We ran HSE on CoNi₂Cu [No. 123] and found that its net magnetic moment is 0.9 μB per atom.